At the MS-PBEl level, Hf4ZnN2S (P-6m2) (remark: doubtful: it includes the strain energy of another functional's geometry) shows a ΔH_f of -1.21 eV atom⁻¹.

According to r2SCAN+SOC, F6 W1 Yb1 (Fm-3m) has a ΔH_f of -3.06 eV atom⁻¹.

According to LDA, C1 Hf3 N3 Ti1 (P4/mmm) has a ΔH_f of -1.91 eV atom⁻¹.

At the TM level, Ba2Zn2PSbF2 (P4mm) shows a ΔH_f of -1.89 eV atom⁻¹.

At the r2SCAN level, F6 In1 La1 (Fm-3m) shows a ΔH_f of -3.56 eV atom⁻¹.

According to r2SCAN+rVV10, Ag3 Au1 In2 Y2 (P-4m2) (remark: doubtful: it includes the strain energy of another functional's geometry) has a ΔH_f of -0.53 eV atom⁻¹.

At the GAM level, Br6 Ca1 La1 Na1 (P3) (remark: doubtful: it includes the strain energy of another functional's geometry) shows a ΔH_f of -1.82 eV atom⁻¹.

According to PET-OMat-S (machine-learned potential), Be3 Cd3 S2 Se4 (P3m1) has a ΔH_f of -0.61 eV atom⁻¹.

According to PBEsol, A15 Nb3Pt (Pm-3n) has a ΔH_f of -0.43 eV atom⁻¹.

According to BEEF-vdW, Ga2 S1 Se1 Te1 (Cc) has a ΔH_f of -0.53 eV atom⁻¹.

At the LAK level, Cd1 Se1 Te2 Zn2 (P2) (remark: doubtful: it includes the strain energy of another functional's geometry) shows a ΔH_f of -0.50 eV atom⁻¹.

At the r2SCAN level, BaSrHf2O6 (Imm2) shows a ΔH_f of -3.64 eV atom⁻¹.

At the PET-OMat-S (machine-learned potential) level, Cd1 Hg1 Mg1 Se4 Zn1 (I-4) shows a ΔH_f of -0.68 eV atom⁻¹.

At the PBEsol level, RuLiO3 (Pmmm) shows a ΔH_f of -1.20 eV atom⁻¹.

According to LDA, Ag1 Zn2 Zr1 (P4/mmm) (remark: doubtful: it includes the strain energy of another functional's geometry) has a ΔH_f of -0.18 eV atom⁻¹.

According to AM05, In4 N3 Sb1 (Pm) (remark: doubtful: it includes the strain energy of another functional's geometry) has a ΔH_f of 0.27 eV atom⁻¹.

At the MS2 level, Cl6 In1 K3 (R-3) (remark: doubtful: it includes the strain energy of another functional's geometry) shows a ΔH_f of -1.80 eV atom⁻¹.

According to vdW-DF-cx, Al2At3 (I41/amd) (remark: doubtful: it includes the strain energy of another functional's geometry) has a ΔH_f of -0.03 eV atom⁻¹.

At the r2SCAN+SOC level, Ga1 Pd2 Pt1 (Fmmm) shows a ΔH_f of -0.48 eV atom⁻¹.

According to HSE06, Ca2 O4 Pd1 (Cmmm) has a ΔH_f of -1.95 eV atom⁻¹.

According to MACE-MPA-0 (machine-learned potential), NbIrSn (F-43m) has a ΔH_f of -0.44 eV atom⁻¹.

According to LDA, In4N3P (Cm) has a ΔH_f of -0.07 eV atom⁻¹.

At the PET-MAD-S 1.6 (machine-learned potential) level, sodium thioarsenate (Pmn21) shows a ΔH_f of -0.90 eV atom⁻¹.

At the LDA level, NaIrSe2 (P-3m1) shows a ΔH_f of -0.56 eV atom⁻¹.